monoclinic zirconium oxide (space group P21/c), La(Zr)-Sc(Zr) complex, q = -1, S = 1/2, approximately C1 symmetry by PBEsol on HSE06 geometries (remark: this charge is never the stable one) -> sum of La atomic spin populations 0.03 electrons, sum of O atomic spin populations 0.99 electrons, sum of Sc atomic spin populations -0.01 electrons, sum of Zr atomic spin populations -0.01 electrons